- O vacancy near the interface of monoclinic HfO₂ with its (001) face on amorphous SiO₂, 2-coordinated site (all Si) in amorphous SiO₂, 3.4 Å away from interface 1: HSE06 (remark: one site in one model; this method missed its lab check) CTL (+2/0) relative to the m-HfO₂ VBM 2.30 eV, ε(+2/0) below the conduction band minimum of monoclinic HfO₂ 3.39 eV, E(+2/0) − E_V, with E_V of amorphous SiO₂ 2.84 eV, depth of the (+2/0) defect level below the conduction band edge of amorphous SiO₂ 4.63 eV